Compound, System, Method, Remark, Result
amorphous ternary oxide containing indium and zinc in a mole ratio of 1 to 3, "O atom (neighbours Zn at 1.91 Å (which has 3 O), Zn at 1.97 Å (4 O), Zn at 1.99 Å (4 O), In at 2.42 Å (6 O); 2.49 Å from the defect) at an O vacancy holding two H (charge +1; as two H on metals; the missing O was bonded to 2 In and 2 Zn; nearest metals Zn at 1.8 Å, Zn at 2.4 Å, In at 2.5 Å, In at 2.6 Å and Zn at 2.7 Å)", DFT (r2SCAN), a learned potential made the glass; the structure isn't a minimum in HSE06; this form is never the stable one in HSE06, isotropic ¹⁷O hyperfine coupling -27.0 MHz; principal ¹⁷O hyperfine value (smallest in size) -2.6 MHz; principal ¹⁷O hyperfine value (middle in size) -2.8 MHz; principal ¹⁷O hyperfine value (largest in size) -75.7 MHz
clean C54-TiSi2(001) slab, "C atom (in C4H10Ga; bonded to 2 H, C and Ga) of reacted GaEt3 (split into C4H10Ga (on Si and Ti) and C2H5 (on Si and Ti)), coverage 0.64 per nm²", r2SCAN+rVV10, "the thin slab distorts; the surface is metastable, as it has a lower form; other products may be lower", shortest bond length C-H 1.09 Å; longest bond length C-H 1.11 Å; bond length C-C 1.53 Å; bond length C-Ga 2.02 Å; height above the adsorbate-free surface's top heavy atom 2.8 Å